First-principles data

Formula & Space group & System & Functional & Remark & Average DOS within approximately ±0.4 eV of the Fermi level [states/eV per atom] \\
\hline
InGaTe2 & R-3m & neutral Ga vacancy, 28-atom cell & PBE+D3(BJ) & - & 0.349 \\
Mg5Ge & R32 & - & DFT (PBE) & doubtful & 0.468 \\
HfTi5N6 & P-1 & Pb_Ti defect (site 1 of 3), 1 out of 15 & r2SCAN meta-GGA & - & 0.400 \\
NbMoN2 & Pmm2 & C_N defect (next to 2 Mo and 4 Nb), 6.25% C substitution & r2SCAN meta-GGA & - & 0.354 \\
BaMg2Tl & Fm-3m & Sn_Tl defect, 1 out of 8 & DFT (PBE) & - & 0.421 \\
ordered Sn0.1Ge0.9 & Cm & - & DFT-LDA & - & 0.058 \\
zirconium nitride & I4/mmm & W_Zr defect, 1-in-16 doping, with -0.75% equibiaxial strain parallel to (001) & DFT (PBE) & doubtful & 0.330 \\
NbSiC2 & P63mc & Si_Nb^0 defect, 32-atom supercell & BLYP & - & 0.384 \\
TaIrSi & Pnma & Pd_Ir defect, 1 out of 8 & MS2 & - & 0.325 \\
Zr2Fe & I4/mcm & neutral Zr interstitial, 24-atom cell & r2SCAN meta-GGA & - & 0.948 \\
Zr2Ir & I4/mcm & - & r2SCAN meta-GGA & - & 0.976 \\
hexagonal nickel(II) telluride & - & (11-20) face, 6.0-Å-thick slab & DFT (PBEsol) & - & 0.756 \\